DFT results

r2SCAN+rVV10 gives the reaction Ge-Ge + HCl → Ge-Cl + H-Ge of one molecule with one Ge-Ge bond in amorphous GeSe (at one 2.58 Å bond picked for a low transition state, with the attacked Ge bonded to 3 Se and 1 Ge, and the leaving Ge to 1 Se and 2 Ge at angles of 93° and 97° to the bond, with the molecule beside it, before it reacts) (remark: a learned potential made the glass) an attacked-Ge Bader charge of 0.65 e, an AIM charge on the departing germanium atom of 0.43 e, a QTAIM charge of the molecule's Cl atom of -0.49 e and a partial charge (Bader) on the transferred H of 0.32 e.